{"formula": "Ti2W2AlC3", "sg": "P3m1", "case": "+1.5% biaxial strain in the (0001) plane", "xc": "r2SCAN", "atomic volume [A^3/atom]": 12}
{"formula": "Li4SrSe2Br2", "sg": "P4/mmm, No. 123", "case": "-1.5% [110] uniaxial strain", "xc": "PET-OMAD-S (machine-learned potential)", "atomic volume [A^3/atom]": 25}
{"formula": "iron iridium nickel germanide FeIr2Ni4Ge", "sg": "P4/mmm, No. 123", "case": "(100)-plane biaxial strain: -1.5%", "xc": "PBE", "atomic volume [A^3/atom]": 12}
{"formula": "TaWSe4", "sg": "P-6m2", "xc": "PBE+D3(BJ)", "atomic volume [A^3/atom]": 21}
{"formula": "intermetallic WMoAl10", "sg": "P312, No. 149", "xc": "MACE-MPA-0 (machine-learned potential)", "atomic volume [A^3/atom]": 15}
{"formula": "iridium diphosphide", "sg": "P2_1/c, No. 14", "xc": "PBE", "atomic volume [A^3/atom]": 15}
{"formula": "cobalt platinum boride CoPtB", "sg": "Ima2, No. 46", "xc": "BLYP", "atomic volume [A^3/atom]": 12}
{"formula": "silver vanadium antimonide AgV2Sb3", "sg": "P-4m2, No. 115", "xc": "r2SCAN", "atomic volume [A^3/atom]": 20}